{"compound": "wurtsalt ZnZrN2", "space_group": "P3m1", "method": "harmonic phonons in HSE06 (as a correction to r2SCAN's)", "lowest zone-center optical phonon frequency (HSE06, imaginary shown as negative) [cm^-1]": 103, "HSE06 highest zone-center phonon frequency without the non-analytical correction [cm^-1]": 696, "HSE06-calculated lowest vibrational frequency among modes that double the unit cell (negative for an unstable mode) [cm^-1]": 60, "HSE06 most negative phonon frequency (0 if no imaginary modes) [cm^-1]": 0, "highest HSE06 phonon frequency [cm^-1]": 748, "HSE06 mean phonon frequency ⟨ω⟩ [cm^-1]": 345}
{"compound": "CuInSnSe4", "space_group": "Imma", "method": "HSE06", "directionally averaged coefficient of linear thermal expansion at 300 K from HSE06 within the full quasiharmonic approximation [ppm/°C]": 14.9, "proportion of the positive thermal expansion contribution cancelled by negative-Grüneisen phonons at 300 K in HSE06 [%]": 3, "thermoelastic relaxation strength Δ_TE (HSE06, T = 300 K) [parts per thousand]": 18.40}